{"formula": "HfPd3(0001) slab", "sg": "R-3m, No. 166", "case": "4.6 Å thick film", "xc": "r²SCAN+D3(BJ)", "surface energy [J/m^2]": 2.13}
{"formula": "Sc2Fe3Ir", "sg": "P63/mmc, No. 194", "case": "Mn_Fe defect, substituted fraction x = 1/18", "xc": "HSE06", "remark": "doubtful: the run may have ended in a false, metastable or unconverged electronic or spin state", "DOS near EF (about ±0.4 eV) [states/eV per atom]": 0.422, "spin polarisation of the electronic states near the Fermi level [%]": -2.39, "total magnetic moment per cell [Bohr magnetons]": 1.864, "largest local magnetic moment (spin contribution) [Bohr magnetons]": 4.293}